First-principles data

formula, space group, case, measured, theory, remark, result
ordered Sn₀.₂₅Ge₀.₂₅Si₀.₅O₂, No. 143, -, -, rigid-ion Morse (force field), doubtful: the cell and its end members may not have kept one structure, energy of mixing from GeSiO4 and SnSiO4 in the P321 structure -2.214 meV/atom
w-boron nitride(101̄0) surface, -, 11.1 Å film, "bulk BN (phase not stated): band gap 6.4 eV (300 K, indirect)", revTPSS, -, calculated band gap 3.89 eV
Ba₂HFCl₂, No. 115, -, -, GGA-PBE, -, energy of mixing from BaFCl and BaHCl in the P4/nmm structure 0.586 meV/atom
ordered Ba₀.₅Sr₀.₅Si₂, No. 10, -, -, revPBE, -, density of states within about 0.4 eV of the Fermi level 0.286 states/eV per atom
Co2P, Pnma, "(001) surface, 13.1 Å film", -, r²SCAN, -, density of states within about 0.2 eV of the Fermi level 1.127 states/eV per atom
GaAlN2, Pmc21, "B substituting for Ga, 1 in 8", -, RPBE, doubtful: it includes the strain energy of another functional's geometry, substitution energy 0.17 eV
YTaSe₆, No. 6, "ultrathin sheet, 1 layer", -, LDA, -, density of states within about 0.2 eV of the Fermi level 0.231 states/eV per atom
tetrataenite (NiFe), -, "(110)-oriented surface, 5.3 Å film", -, GGA-PBEsol, -, magnetic moment 1.73 μB per atom
brookite TiO2, Pbca, "(010) surface, 13.8 Å film", "TiO2 (rutile, P42/mnm): electron affinity 4 eV (single crystal, vacuum-reduced n-type, derived using Au work function 4.9 eV, Au Schottky barrier height)", PBEsol+U, -, electron affinity 5.02 eV
Co₆PdPtSi₈, No. 146, -, -, GGA-PBEsol, -, density 7.996 g/cm³; mean distance to the nearest neighbour 2.336 Å; lattice constant a 6.338 Å; lattice constant c 15.76 Å; mean distance from Pt to its 13 nearest neighbours 2.611 Å; mean distance from Pd to its 13 nearest neighbours 2.597 Å
orthorhombic osmium diboride, No. 59, "C replacing B (C_B), 6.25% C", -, MS2, -, density of states within about 0.4 eV of the Fermi level 0.241 states/eV per atom
ZrMo₂WTe₈, No. 6, -, -, PET-OMat-S (machine-learned potential), doubtful: it includes the strain energy of another functional's geometry, energy of mixing from ZrMo3Te8 and ZrW3Te8 in the Pm structure -1.263 meV/atom
PdNi, R-3m, "(10-10) surface, 5.4 Å film", -, PW91, -, work function 4.71 eV
Mg3In2SiO8, Cm, -, -, rSCAN, -, electron effective mass 0.32 electron masses
TiW₆, No. 12, -, -, GGA-PBEsol, -, lattice constant a 18.04 Å; lattice constant b 4.448 Å; lattice constant c 2.744 Å; density 17.45 g/cm³; mean distance to the nearest neighbour 2.705 Å; β of the conventional cell 96.03 °
K₄CdP₂, No. 166, -, -, GGA-PBEsol, -, elastic constant C44 5.84 GPa; Poisson's ratio (Hill average) 0.287; longitudinal speed of sound in a polycrystal 3.613 km/s; transverse speed of sound in a polycrystal 1.975 km/s; elastic Debye temperature 200.3 K